Calculated properties

Calculations on Cu3VS3Se [R3m] (+1.5% uniaxial strain along [11-20]) with PBEsol yield a strain-induced change in total energy of 0.821 meV per atom and a uniaxial stress σ (positive in tension) of 0.914 GPa.

Calculations on Ag2AuHf [I4/mmm, No. 139] with r2SCAN yield a lowest ω_opt(Γ) (< 0 if imaginary) of 98.45 cm⁻¹.

Calculations on PSr [P-62m, No. 189] with HSE06 yield a theoretical minimum direct band gap of 1.850 eV.

Calculations on KAgO2 [C2/c] (+1.5% biaxial strain in the (001) plane, other dimensions held) with r2SCAN yield a low-frequency dielectric constant of 6.3.

With PET-OMAD-S (machine-learned potential), we obtain for BeAl2Te3Se [P1] a volume per atom of 26.5 Å³ per atom.

With rVV10, we obtain for tin selenide (SnSe) [P3m1, No. 156] (-2.4% biaxial strain in the (0001) plane) (remark: doubtful: it relaxed to a cell whose proportions differ from the given one's by over 8%; without LO-TO splitting) a highest optical phonon frequency at Γ of 174 cm⁻¹.

With r2SCAN+D3(BJ), we obtain for Ca3S4Sb2Te2 [R-3m, No. 166] (-1.5% biaxial strain in the (0001) plane) a (0001) out-of-plane strain of 1.256 %.

With PET-OMat-S (machine-learned potential), we obtain for Fe4Si3Ge [Im-3m] a volume per atom of 10.8 Å³ per atom.

Calculations on Mg5S4Te [R3m, No. 160] with PBEsol+D3(BJ) yield a formation energy from the elements of -1.33 eV per atom.

With PET-OMAD-S+D3(BJ) (machine-learned potential), we obtain for LiLuC [F-43m] (remark: without LO-TO splitting) a highest optical phonon frequency at Γ of 476 cm⁻¹.

Calculations on CsRbV2N4 [F-43m] (+2% uniaxial strain along [110]) with HSE06 (remark: without LO-TO splitting) yield a highest optical phonon frequency at Γ of 1082 cm⁻¹.

Calculations on MoPt2Ta [Cmmm, No. 65] with MS-B86bl yield a formation energy from the elements of -0.55 eV per atom.